compound; case; method; remark; result
bare Ru(0001); "surface Ru atom (bonded to H and 9 Ru, and to C of the adsorbate; level with the adsorbate-free surface's top heavy atom) beside intact adsorbed CH2, coverage 0.99 per nm²"; PBEsol ΔSCF on r2SCAN+rVV10 geometries; -; "Ru 3d5/2 binding energy (referenced to the Fermi level, calibrated to one measured line) 279.82 eV; Ru 3d5/2 CLS relative to the substrate component -0.17 eV"
clean (110) surface of RuAl; "surface Ru atom (bonded to 2 H, 6 Al and 4 Ru; 0.1 Å above the adsorbate-free surface's top heavy atom) beside reacted CoCp2 (split into C10H8Co (on Ru) and 2 × H (on Ru)), at a coverage of 1.00/nm²"; RPBE ΔSCF on r2SCAN+rVV10 geometries; "its lab check passed, but had no case like this; its calibration, in a metal, may not carry over; other products may be lower"; Ru 3d5/2 binding energy (referenced to the Fermi level, calibrated to one measured line) 278.88 eV